Calculated properties

Co1 Ta1 V1 (P4/nbm); MACE-MPA-0 (machine-learned potential); ΔH_f: -0.14 eV atom⁻¹
C1 N2 Ti1 V2 (I4/mmm); PBEsol; ΔH_f: -1.13 eV atom⁻¹
Pb3Si2C3 (Fmm2); vdW-DF2; ΔH_f: 0.68 eV atom⁻¹
Ca1 Cd1 H1 P1 (P6_3mc); WC (remark: doubtful: it includes the strain energy of another functional's geometry); ΔH_f: -0.65 eV atom⁻¹